Simulation summary

## Zr2TiN2 (space group C2/m)
HISS results
density of states N(E) averaged over approximately E_F ± 0.2 eV: 0.241 states/eV per atom

## AuBi (space group Fddd, #70)
r²SCAN+SOC results
remark: doubtful: it includes the strain energy of another functional's geometry
formation energy per atom: 0.08 eV atom⁻¹

## GaAl5 (space group P-6m2, #187), point defect Cu_Ga, substituted fraction x = 1/4
r²SCAN results
substitution energy: -0.11 eV

## Nb2Co2In (space group P4/mbm)
PET-OMat-S (machine-learned potential) results
G_VRH: 63.91 GPa
Young's modulus E in the Hill approximation: 170.5 GPa
c11: 233.3 GPa
c12: 129.5 GPa
c13: 145.2 GPa
c33: 235.0 GPa

## 3R-GaSe, point defect Au_Se (site 2 of 2), substituted fraction x = 1/14
r²SCAN+D3(BJ) results
length of lattice vector a: 3.761 Å
lattice parameter c: 23.43 Å
average distance from the dopant site to its 3 nearest neighbors: 2.526 Å
relative variation of the volume per atom: -2.499 %

## TiNbSi4 (space group C2/m, #12), neutral point defect V_Nb, supercell size: 36 atoms, reference: pure elements
r²SCAN results
defect formation enthalpy ΔH_f: 1.84 eV

## FeCo5Ni12 (space group Cmmm, #65)
GGA-PBEsol results
wavenumber of the lowest-lying optical phonon at the Brillouin zone centre (negative if imaginary): 121.4 cm^-1

## Ti2GeN (space group R-3m, #166), neutral point defect V_Ti, supercell size: 28 atoms
r²SCAN results
avg. 1NN radial relaxation around the defect (+ outward, − inward): 0.081 Å
maximum atomic displacement in the host lattice: 0.144 Å

## HfTa3Sb4 (space group R3, #146)
r²SCAN results
theoretical band gap: 0.00 eV

## Ba3AlInO6 (space group Cmcm, #63)
MACE-MPA-0 (machine-learned potential) results
bulk modulus K: 95 GPa

## LuCuSi (space group P63/mmc, #194), point defect La_Lu, substituted fraction x = 1/8
r²SCAN results
substitution energy: 0.41 eV

## Zr3AlS (space group Cmcm), neutral S-on-Al antisite, 30-atom cell
TASK results
density of states N(E) averaged over approximately E_F ± 0.4 eV: 0.495 states/eV per atom

## PtPd2Ni5 (space group Pmm2), neutral Ni vacancy (site 5 of 5), 32-atom cell, from the pure elements
r²SCAN+rVV10 results
remark: doubtful: it includes the strain energy of another functional's geometry
defect formation enthalpy ΔH_f: 1.32 eV

## Ga8Te3Se5 (space group Pm), neutral Cu interstitial, 32-atom cell, from the pure elements
HSE06+D3(BJ) results
remark: doubtful: it includes the strain energy of another functional's geometry
defect formation enthalpy ΔH_f: 1.81 eV

## Sc2AgZn (space group P4/mmm, #123), point defect Ta_Sc, substituted fraction x = 1/16
r²SCAN results
length of lattice vector a: 3.366 Å
lattice parameter c: 6.693 Å
average distance from the dopant site to its 14 nearest neighbors: 3.069 Å
relative variation of the volume per atom: -1.075 %

## Hf2PdSi2 (space group C2/m, #12)
HSE results
theoretical band gap: 0.00 eV